Relaxed structures from a DFT study of the gas-phase ligand exchange Ir(acac)(cod) + SiH(CH3)3 → IrH(cod) + Si(CH3)3(OC(CH3)(CHC(CH3)(O))); acac: acetylacetonate, cod: 1,5-cyclooctadiene

They can include metastable forms and fragments. Learned potentials proposed many of the starting structures.

An intermediate (16 C, 29 H, 1 Ir, 2 O and 1 Si atoms, singlet), relaxed in ωB97X-D3(BJ):
49
pbc="F F F"
Ir 0.336 0.223 0.365
C -3.687 0.559 2.006
H -3.946 1.576 1.671
H -4.585 -0.071 1.958
H -3.337 0.634 3.046
C -2.569 0.04 1.133
O -1.456 0.626 1.315
C -2.844 -0.982 0.21
H -3.864 -1.366 0.192
C -1.953 -1.491 -0.756
C -2.464 -2.497 -1.763
H -2.442 -2.034 -2.763
H -1.786 -3.363 -1.789
H -3.487 -2.832 -1.546
O -0.735 -1.179 -0.89
C 0.562 -1.733 1.693
H -0.479 -1.945 1.963
C 1.208 -0.731 2.374
H 0.639 -0.19 3.136
C 2.714 -0.534 2.37
H 3.02 -0.171 3.363
H 3.199 -1.513 2.248
C 3.227 0.455 1.303
H 4.288 0.245 1.075
H 3.196 1.476 1.715
C 2.424 0.467 0.016
H 2.611 1.351 -0.602
C 1.956 -0.69 -0.647
H 1.759 -0.595 -1.717
C 2.268 -2.115 -0.188
H 3.269 -2.133 0.27
H 2.34 -2.755 -1.08
C 1.224 -2.73 0.766
H 0.431 -3.197 0.167
H 1.687 -3.541 1.357
C 0.54 1.392 -2.959
H 0.232 2.14 -3.709
H 0.14 0.413 -3.269
H 1.641 1.333 -2.987
Si -0.107 1.873 -1.252
H 0.82 1.465 1.191
C 0.64 3.556 -0.841
H 1.735 3.508 -0.732
H 0.413 4.291 -1.631
H 0.228 3.938 0.107
C -1.961 2.157 -1.443
H -2.155 2.89 -2.244
H -2.393 2.551 -0.51
H -2.495 1.228 -1.695
